| compound | case | functional | remark | infrared intensity (per cell, field normal to the surface) [km/mol] |
|---|---|---|---|---|
| α-cristobalite SiO2(101) with 4.9 single silanols per nm² | band of the bend of CH bonded to two C (mixed with the motion of the slab's own bonds; the 7th highest in wavenumber of 7 such; one mode per cell) at the reacting site after the step O-H* + SiPh(OMe)3 → O-SiPh(OMe)2* + MeOH, 1.6 nm² cell | GGA-PBEsol | not checked against measurements; the product may have lower forms; less sure, as it couples to atoms that were held | 2.1 |
| bare Si(001)-2×1 | band of the antisymmetric Si-H stretch of SiH3 bonded to Si (2 modes per cell) at the reacting site after the step SiH4(g) → SiH3* + H* (at the two atoms of one dimer (bare Si and bare Si)), A_cell = 2.4 nm² | rev-vdW-DF2 | not checked against measurements; the product may have lower forms | 17 |